Ru at the Σ7 (111) twist grain boundary in fcc Cu, substituting for Cu, 0.86 solute atoms per nm² / r²SCAN (remark: the solute's site lies off the boundary plane; the solute changed the boundary's structure) / shortest Ru-Cu distance 2.55 Å / Bader charge of the Ru solute -0.24 e / expansion normal to the boundary, relative to the clean one 0.01 Å
aqueous cleavage of the Si-O bond of Si(OH)3-OSO2OH (a cluster model of SiO2 in sulfuric acid) by water (helped by NH3), 1 M etchant, 3 more waters treated explicitly, associative channel / r²SCAN-D4/SMD//B3LYP-D4 (remark: this method missed its lab check) / Gibbs energy barrier at 25 °C (largest rise from the reactants or any minimum reached first) 32.7 kJ/mol / log10 of the Eyring rate per bond in s⁻¹ (25 °C, 1 mol/L of etchant) 7.1
(110) MgF2 surface, reaction Mg* + THF(g) → Mg(THF)* at a top Mg atom (originally bonded to 5 F), 1.58 nm² slab cell / ωB97M-V//r²SCAN+rVV10 (remark: not checked against measurements) / reaction energy of the ligand's uptake -1.43 eV
SiO2(101) (α-cristobalite, single SiOH: 4.9 nm⁻²), Ru atom (in HORu; bonded to O, and to 2 O of the surface) of the adsorbed product of the step O-Ru(EtCp)* + H2O + H2O → O-Ru(OH)* + EtCpH + H2O (earlier: Ru(EtCp)(dmpd) binds at O-H and loses dmpd as Hdmpd; dmpd = 2,4-dimethylpentadienyl), adsorbate coverage of 0.61 per nm² / PBEsol ΔSCF on r²SCAN+rVV10 geometries (remark: not checked against measurements; the product may have lower forms; less sure, as electrons probably drifted into a level that the hole pulls down; about the mean of a spin-split line; functionals disagree widely; less sure for a transition metal in a compound) / core-level Ru 3d5/2 binding-energy shift (relative to Ru bonded to 10 C in gaseous Ru(EtCp)(dmpd)) 2.84 eV
gas-phase proton-transfer reaction Rh(NH2)2Cl + NH3 → Rh(NH2)3 + HCl / PBE0-D3(BJ)//ωB97X-D3(BJ) (remark: the same calculation in ωB97M-V missed its lab check on transition metals' reaction enthalpies) / reaction enthalpy at 298 K 54.5 kJ/mol
H interstitial (H_i) near the interface, m-ZrO2(001) on a-SiO2, a-SiO2 at 0.4 Å from interface 1, q = +1 with 1 bonded O, q = -1 with 2 bonded Zr, Fermi level at EV of monoclinic ZrO2, against gas-phase H2 molecules / HSE (remark: one site in one model; the H stays a proton, with its electrons on the stack's own atoms; not checked against measurements) / formation energy (charge 0) 1.26 eV
Si(001)-2×1 with all other surface sites capped by H, band of the rock of GeH3 bonded to Ge (2 modes per cell) at the reacting site after the step Ge2H6(g) → Ge2H5* + H* (at the two atoms of one dimer (bare Si and bare Ge)), 2.4 nm² per periodic cell / r²SCAN+rVV10 (remark: the product may have lower forms) / share of the named motion in the band 78 %
clean Ni(111), C atom (in CO; bonded to O, and to 3 Ni of the surface) of reacted Mo(CO)6 (split into C5MoO5 (on Ni) and CO (on Ni)), adsorbate coverage of 1.20 per nm² / PBEsol ΔSCF on r²SCAN+rVV10 geometries (remark: not checked against measurements; other products may be lower) / core-level C 1s binding-energy shift (relative to C bonded to O and Mo in gaseous hexacarbonylmolybdenum, after adding the adsorbate-free surface's work function) -2.66 eV
β-Si3N4(0001) with 6.0 NH2 and 6.0 NH per nm², etch step (*N)2(*NH)SiF + HF(g) + H2O(g) → (*N)2SiF2···*NH2 + H2O(g) (HF adding across the Si-N back bond (to *NH), with H2O as the proton's relay), 1.50 nm² cell / RPBE//r²SCAN+rVV10 (remark: not checked against measurements) / co-adsorption energy of both molecules before reaction (negative if bound) -0.60 eV / reaction energy (from the separated reactants to the separated products) 0.68 eV / reaction energy (from the separated reactants to the adsorbed products, before desorption) 0.49 eV / desorption energy of the gaseous product 0.20 eV
amorphous In-Ga oxide (In:Ga = 2:1), In atom (neighbours O at 2.08, 2.16, 2.20 and 2.29 Å; H at 1.73 Å; nearest metal In at 3.26 Å; 1.73 Å from the defect) at two interstitial H from a split H2 (charge 0; as one H on metal and a hydroxyl; the metals nearest to either H are In at 1.7 Å, Ga at 2.5 Å, In at 2.7 Å, In at 2.8 Å and In at 3.0 Å) / LAK ΔSCF on r²SCAN geometries (remark: not checked against measurements; a learned potential made the glass) / core-level In 3d binding-energy shift (relative to its element's mean in the defect-free film) -0.09 eV
single oxygen vacancy near the interface between (100)-oriented orthorhombic HfO2 and the amorphous SiO2 beneath it, 3.0 Å into the orthorhombic HfO2 from interface 1, total charge 0, reaction: among the atoms of the O vacancy + H2, a step that breaks Hf-H and forms Hf-H and Hf-H / r²SCAN+rVV10 (remark: one path at one site in one model; a more direct path may be much lower; the start was held apart, and is no minimum; a doubtful saddle; no saddle lies above both ends; not checked against measurements) / forward barrier 0.00 eV
MoS2, S knock-on, 2H polytype, 3-fold Mo-coordinated, 150-atom supercell at 0 K, r2SCAN+rVV10 lattice constants, recoil ~3° off a bond axis, pointing away from that neighbour, 98° from the nearest bond direction, 133° from the c axis, impact parameter 0.2 Å to the S atom 4.8 Å ahead, single trajectory at a 9.09 eV recoil / r²SCAN molecular dynamics / distance of the struck atom from its site (at 445.94 fs) 4.06 Å
amorphous indium-zinc oxide (5:1 In:Zn), Zn atom (bonded to 4 O at 1.89 to 2.09 Å), no defects, quench #6 / r²SCAN (remark: such values missed their lab check; a learned potential made the glass) / quadrupole coupling C_Q of ⁶⁷Zn -18.3 MHz / field-gradient asymmetry η 0.72
monoclinic ZrO2 (P2_1/c), vacancy–Ga complex (VO–GaZr), charge 0, spin 1/2, on the O site with 3 Zr at a mean 2.09 Å, about C1 symmetry, nucleus: Zr with 7 O at 2.06 to 2.29 Å, 3.4 Å from the atom with the most spin / DD-PBE0 on HSE06 geometries (remark: not checked against measurements; this charge is never the stable one) / quadrupole coupling eQVzz/h of ⁹¹Zr -28.0 MHz
CH2C(CH2)N adsorbate on the NiSi(111) slab with mixed Ni–Si termination and a pre-existing Ni adlayer of 2.6 atoms/nm², slab cell with a surface area of 1.16 nm² / rev-vdW-DF2 (remark: this method missed its lab check on clean surfaces; the surface itself rearranges) / change in adsorption energy from the clean surface (positive if weaker) 0.79 eV
COOH on Rh(111) at an initial Cp coverage of 1.9 nm⁻², slab cell with a surface area of 1.57 nm² / RPBE//rev-vdW-DF2 (remark: the same calculation in rev-vdW-DF2 missed its lab check on clean surfaces; the clean surface's cell may differ in width) / change in adsorption energy from the clean surface (positive if weaker) 0.18 eV
(10-10) LaCl3 surface, reaction La* + 3 Cl* + 3 HI(g) → La vacancy + LaI3(g) + 3 HCl(g) at a top La atom (originally bonded to 8 Cl), 1.96 nm² slab cell / ωB97M-V//r²SCAN+rVV10 (remark: r2SCAN+rVV10 missed its lab check on which materials etch) / overall reaction energy per atom removed 5.56 eV
the reaction (CH3)3CNH2* → CH3C(CH2)(CH3)NH2* + H* on Mo(110) precovered with 2.3 acac per nm², 1.75 nm² cell, acac: acetylacetonate / RPBE//rev-vdW-DF2 (remark: the layer has a lower arrangement that the search missed; any barrier to entering the layer is left out) / energy of the transition state relative to the gas-phase reactant 1.76 eV
clean Pt(111), ordered monolayer of the carboxylic acid C5H10O2 (R-COOH → RCOO* + ½ H2, R = butyl), 4.28 molecules/nm², 2 per cell / BEEF-vdW on rev-vdW-DF2 geometries (remark: not checked against measurements) / reaction energy per molecule (from the uncoated surface and the gas, negative if favourable) -0.21 eV / work function of the uncoated surface 5.92 eV
w-AlN, Al-site Mo (MoAl), charge -1, spin 2, about C1 symmetry, nucleus: Al with 4 N at 1.82 to 1.91 Å, 3.21 Å from the atom with the most spin / r²SCAN on HSE06 geometries / quadrupole coupling eQVzz/h of ²⁷Al -4.88 MHz / net spin on the atom (in its Voronoi cell) 0.032 electrons
InAs (F-43m) with F on 3.12% of the As sites (5.6×10²⁰ cm⁻³), periodic array of neutral dopants, at the undoped r2SCAN+rVV10 lattice, site symmetry mm2, no spin-orbit coupling / LAK on r²SCAN geometries (remark: not checked against measurements; other states lie between the host-like edges) / calculated change in the band gap on doping (between the host-like band edges) 0.313 eV
1 ML H(fcc)/Ru(0001), O atom (in a molecule with no bond to the surface; bonded to C and Al) of intact adsorbed AlMe2(OiPr), adsorbate coverage of 0.99 per nm² / r²SCAN ΔSCF on r²SCAN+rVV10 geometries (remark: not checked against measurements; at best metastable, as a reacted form is lower) / core-level O 1s binding-energy shift (relative to O bonded to C and Al in gaseous AlMe2(OiPr), after adding the adsorbate-free surface's work function) -1.42 eV / initial-state part of the O 1s shift (relative to O bonded to C and Al in gaseous AlMe2(OiPr), after adding the adsorbate-free surface's work function) 0.30 eV / final-state (screening) part of the O 1s shift (relative to O bonded to C and Al in gaseous AlMe2(OiPr), after adding the adsorbate-free surface's work function) -1.72 eV
non-crystalline In–Ga–Zn oxide with [In]:[Ga]:[Zn] = 1:4:1, Zn atom (bonded to 4 O; 3.61 Å from the defect) at interstitial H (charge +1; as a hydroxyl; nearest metals Ga at 2.3 Å, In at 2.8 Å, Ga at 3.0 Å, Zn at 3.1 Å and Ga at 3.2 Å) / HSE06 on r²SCAN geometries (remark: such values missed their lab check; a learned potential made the glass; includes a lasting rearrangement of the glass; the sign means little, as η is near 1) / quadrupole coupling C_Q of ⁶⁷Zn -15.1 MHz
the reaction CH3C(CH3)NCCHN* → CH3C(CH2)NCCHN* + H* on Co/Si-terminated CoSi2(110) / harmonic transition-state theory on RPBE//rev-vdW-DF2 / log10 of the forward rate constant in s⁻¹ (200 °C) -0.9 / log10 of the forward rate constant in s⁻¹ (300 °C) 1.3 / log10 of the forward rate constant in s⁻¹ (400 °C) 2.9 / log10 of the backward rate constant in s⁻¹ (300 °C, per site at unit coverages) 6.5